Computed values

TiSi2(001) (C54, bare) vs. SiO2 (amorphous, 4.1 OH/nm²), initial uptake of tricarbonyl(trimethylenemethane)ruthenium with no inhibitor, gas-phase precursor at a pressure of 10 Pa | transition-state theory on optB88-vdW//r2SCAN+rVV10 (no better than guessing on published processes) (remark: r2SCAN+rVV10 missed its lab check on sticking probabilities; first steps on ideal surfaces, not a film's selectivity; one patch of a glass that a learned potential made; the limits are for a further step that takes 1 s or no time; the reference surface relaxed to a lower form; the slab has a lower form; this approach missed its lab check on selectivity; uptake on TiSi2(001) may be too high) | lower limit of log10 of the uptake rate on TiSi2(001) over that on SiO2 (250 °C) 4.7 | lower limit of log10 of the uptake rate on TiSi2(001) over that on SiO2 (350 °C) 4.8 | upper limit of log10 of the uptake rate on TiSi2(001) over that on SiO2 (250 °C) 6.9 | upper limit of log10 of the uptake rate on TiSi2(001) over that on SiO2 (350 °C) 8.7